* SrCoSc2S6 (C2/m, No. 12): r²SCAN (remark: the magnetic order is undecided) maximum local magnetic moment 0.95 μB, spontaneous magnetization 0.03 T, absolute value of the spin polarization at E_F 100 %, E(lowest non-FM order) − E(FM) 0.0 meV per magnetic atom